Computed values

HSEsol run on Ba6N2AsP [#225] (remark: doubtful: it includes the strain energy of another functional's geometry) finished: formation energy referenced to the Pm-3m phases of Ba3NAs and Ba3NP = 0.446 meV per atom